- Chevrel-phase PuMo6Se8: r2SCAN meta-GGA zz component of the Mo electric-field-gradient tensor in its principal axis system -3.42 ×10²¹ V/m², molybdenum electric field gradient (EFG) asymmetry parameter 0.62, Mo NQCC (absolute value) 1.82 MHz, highest zero-field quadrupole resonance frequency of the Mo nuclei 0.512 MHz
- Ba3Rh3Sn (Cmcm): r2SCAN meta-GGA K0 50 GPa
- LiNpBr5 (C2/c): r²SCAN+U net magnetization 0.00 μ_B/atom
- Mg2Pd3Zn (Cmmm): r2SCAN meta-GGA average net Bader charge per Mg atom 1.58 e, average net Bader charge per Pd atom -1.18 e, average net Bader charge per Zn atom 0.37 e
- V4O5F7 (P1): r²SCAN+U electron effective mass along [110] 2.2 m₀, electron effective mass me* at 2° to [1−10] 3.6 m₀
- Ba2AgIn (P21/m): r2SCAN meta-GGA ΔHf -0.39 eV atom⁻¹
- La7PCl12 (R-3): HSE06 hybrid DFT calculated electronic band gap 0.26 eV
- HfZrZn17 (R3m): r2SCAN meta-GGA K0 112 GPa
- TlPO3 (P-421c): r2SCAN meta-GGA r2SCAN Eg w/o SOC 3.86 eV
- Ba2Bi3 (Immm): r²SCAN+rVV10 elastic constant C11 55.1 GPa, elastic constant C12 35.4 GPa, elastic constant C13 22.9 GPa, elastic constant C22 65.7 GPa, elastic constant C23 12.2 GPa, elastic constant C33 71.1 GPa
- Ba4Mg (Cmme): r2SCAN meta-GGA average net Bader charge per Ba atom 0.37 e, average net Bader charge per Mg atom -1.49 e
- SrCaMg (P4/nmm): r2SCAN meta-GGA calculated electronic band gap 0.00 eV
- MgZr2Pd2 (P4/mbm): r2SCAN meta-GGA ΔHf -0.59 eV atom⁻¹
- MgSb2S4 (C2/m): r²SCAN+rVV10 K/G 1.81, longitudinal speed of sound 3.56 km/s, shear-wave speed cs 2.01 km/s, mean acoustic wave velocity 2.23 km/s, Debye temp. 225 K, minimum lattice thermal conductivity κ_min 0.48 W/m·K
- Na2TlInSe4 (I-4): r²SCAN+rVV10 effective mass of electrons 0.27 m₀
- ordered LaGe1.5Si0.5 (Fmmm): r2SCAN meta-GGA bandwidth of hyperbolic dispersion 0.00 eV, average interband ε₂ between 800 and 2500 nm 35